When In4ZnAs4S [R3m, #160] is calculated with PBEsol, the enthalpy of formation is -0.26 eV per atom.
When ZnMg3O4 [Pmmm, #47] is calculated with PBEsol on HSE06 bands with spin–orbit coupling, the direction-averaged μ_e at room temperature is 243.5 cm²/Vs, the electron mobility along the stress direction at room temperature is 249.0 cm²/Vs and the average electron mobility perpendicular to the stress at room temperature is 240.8 cm²/Vs.
We ran PBEsol on ZrHfCa2SbP3 [Pm, #6] (+1% biaxial strain in the (001) plane, other dimensions held) and found that its minimum optical phonon frequency ω_min at the Γ point (imaginary modes negative) is 81.04 cm⁻¹.
We ran r2SCAN on B4AlSb3As2 [Imm2, #44] (+0.75% uniaxial strain along [001]) (remark: without LO-TO splitting) and found that its highest optical phonon frequency at Γ is 610 cm⁻¹.
We ran PET-OMAD-S (machine-learned potential) on Ca6SeTe2S3 [C2, #5] and found that its enthalpy of formation is -1.96 eV per atom.
When caesium hexachloroantimonate [R-3, #148] is calculated with PBEsol, the theoretical lowest direct bandgap is 2.096 eV.
We ran r2SCAN on Nb2Zr2CN3 [Cmmm, #65] and found that its average volume per atom is 11.6 Å³/atom.
We ran PET-OMAD-S (machine-learned potential) on Si3GeSn2 [I-4m2, #119] (remark: without LO-TO splitting) and found that its highest optical phonon frequency at Γ is 360 cm⁻¹.